Calculated properties

With RPBE on rescaled PBEsol geometries, we obtain for P atom adsorption on the (100) surface of Cu (space group Fm-3m, #225) (unreconstructed stepped (9 -1 1) slab, [011]-oriented steps, terraces 11.4 Å wide, one P adatom every 7.6 Å along the step, bound to 2 step-base, 2 terrace and 1 step-edge Cu atoms) (remark: not checked against measurements) an energy relative to the most stable terrace site of -0.02 eV.
Calculations on O atom adsorption on the (110) surface of RuAl (space group Pm-3m, #221) (unreconstructed stepped (5 4 -1) slab, [1-11]-oriented steps, terraces 10.9 Å wide, one O adatom every 10.3 Å along the step, step-bound to 1 edge Al, 1 edge Ru and 1 terrace Ru) with PBEsol (remark: not checked against measurements) yield an energy relative to the most stable terrace site of -0.07 eV.